Compound, System, Theory, Remark, Final-state (FS) bond length of the new H–O bond [Å]
"disordered RuO2 layer on Ru(0001), with 3.8 OH per nm² (a model of ruthenium's native oxide)", "reaction C3H9Si* + H2O → C3H10OSi + H* at a full inhibitor layer of (dimethylamino)trimethylsilane (bound by SiMe3(NMe2) + H* → SiC3H9* + C2H7N; 2.5 per nm²), simulation cell cross-section 1.57 nm²", r2SCAN+rVV10, one patch of a glass that a learned potential made, 0.97
"wz-CoO(0001) with 5.7 bridging OH nm⁻², as a model of the native oxide on cobalt", "reaction C2H5O* → C2H4 + OH* at a full inhibitor layer of ethanol (bound by EtOH + OH* → C2H5O* + H2O; 5.7 per nm²), simulation cell cross-section 1.40 nm²", r2SCAN+rVV10, the reference surface relaxed to a lower form, 0.96
a-Al2O3 with an OH site density of 7.2 sites/nm², "reaction C6H15Si* + H2 → C6H16Si + H* at a full inhibitor layer of butyl(dimethylamino)dimethylsilane (bound by SiMe2(nBu)(NMe2) + H* → SiC6H15* + C2H7N; 2.7 per nm²), simulation cell cross-section 1.11 nm²", r2SCAN+rVV10, one patch of a glass that a learned potential made; the slab has a lower form, 0.96